Co2 Mn1 Pd1 (P4mm, #99) by DFT-r2SCAN (remark: without LO-TO splitting) -> highest phonon wavenumber at q = 0 (without LO–TO splitting) 264 cm⁻¹